DFT results

RPBE//rev-vdW-DF2 gives H2 on acac-precovered Rh(211) (2.2 acac/nm²) (1.78 nm² cell, acac: acetylacetonate) (remark: a rough estimate, and no saddle) an E_pen through the adlayer (relative to the gas phase) of 0.48 eV.

RPBE//rev-vdW-DF2 gives C2H5-precovered (5.0 nm⁻²), Al-terminated Al3Ta(110) with adsorbed TaF5 (simulation cell of 1.4 nm² in the surface plane) (remark: a rough estimate, and no saddle; the path's top lies elsewhere) an E_pen through the adlayer (relative to the gas phase) of 2.57 eV.

r2SCAN+rVV10//rev-vdW-DF2 gives W(CH3)6_ad on the Si termination of tetragonal WSi2(112) already bearing Cl adatoms at an areal density of 6.4 nm⁻² (simulation cell of 1.24 nm² in the surface plane) (remark: the layer has a lower arrangement that the search missed; may include a further rebuilding of the surface; a rough estimate, and no saddle; the path's top lies elsewhere) an E_pen through the adlayer (relative to the gas phase) of 1.72 eV.

r2SCAN+rVV10//rev-vdW-DF2 gives H2 on ethylbenzene-modified Ru(10-15) (2.4 ethylbenzene molecules nm⁻²) (1.69 nm² cell, PhEt: ethylbenzene) (remark: a rough estimate, and no saddle) an E_pen through the adlayer (relative to the gas phase) of 0.30 eV.